HSE06 predicts that tetragonal SrSi₆ (space group P4/mmm) has a density of states within about 0.2 eV of the Fermi level of 0.405 states/eV per atom. r²SCAN predicts that Zr3NiGe2Si2 (space group Pmm2) (on the lattice of Ti3NiGe2Si2) has a density of states within about 0.2 eV of the Fermi level of 0.343 states/eV per atom.